Simulation summary

## A15 V₃Au, Mo substituting for Au (Mo_Au), 1-in-8 replacement
r2SCAN meta-GGA results
average DOS within approximately ±0.4 eV of the Fermi level: 1.221 states/eV per atom

## CoPt8 (space group I4/mmm)
r2SCAN meta-GGA results
remark: doubtful: it includes the strain energy of another functional's geometry
formation energy from the elements: -0.1 eV atom⁻¹

## CrGeO₄ (space group No. 109)
TM results
net magnetic moment μ: 0.3 Bohr magnetons per atom

## ScAg₃Zn₂(101̄0) surface (space group No. 194), 11.6-Å-thick slab
optPBE-vdW results
average DOS within approximately ±0.2 eV of the Fermi level: 0.506 states/eV per atom

## Ag₂Cu₃F₈(110) surface (space group No. 12), 10.2-Å-thick slab
r2SCAN+rVV10 results
remark: doubtful: it includes the strain energy of another functional's geometry
surface formation energy: 0.4 J/m2

## Ti₄Ta₃NbTe₄ (space group No. 107)
r2SCAN+D3(BJ) results
mass density: 8.848 g/cm³
⟨dNN⟩: 2.822 angstrom
a-axis length: 4.887 angstrom
unit-cell edge length c: 21.02 angstrom
average distance from Nb to its 14 nearest neighbors: 3.068 angstrom
average distance from Ta to its 14 nearest neighbors: 3.067 angstrom

## Ga3NPAs (space group Imm2), (010) surface, 7.4 Å film
MS2 results
remark: doubtful: it includes the strain energy of another functional's geometry
surface formation energy: 0.7 J/m2

## InAlNSb (space group No. 156), neutral antisite Al on the In sublattice (Al_In), 36-site supercell, all Δμ = 0 relative to the elemental phases
HSE06 hybrid DFT results
remark: doubtful: it includes the strain energy of another functional's geometry
energy of formation: -0.8 eV

## Pd3Cu13 (space group Amm2)
vdW-DF3-opt2 results
average DOS within approximately ±0.4 eV of the Fermi level: 0.310 states/eV per atom

## In₄GaP₅ (space group No. 119)
r2SCAN+D3(BJ) results
CBM effective mass: 0.09 m₀

## PtPd2Ge4 (space group R-3m)
HSE06 hybrid DFT results
average DOS within approximately ±0.4 eV of the Fermi level: 0.293 states/eV per atom

## PdIn₂, (111) film, approximately 7 Å thick, with Al on the outermost In sites
DFT (PBEsol) results
workfunction: 4.2 eV